LiV₃Co₄Sb₄ (I4̄2m) was studied in r²SCAN, where its electron mass (in the ab plane) equals 1.2 m_e and its electron mass (along c) equals 0.73 m_e. Within r2SCAN+rVV10, C₁₅H₁₂N₂OS (P1̄) is found to have an electron mass (at 3° from a) of 2.1 m_e and an electron mass (at 10° from [01−1]) of 25 m_e.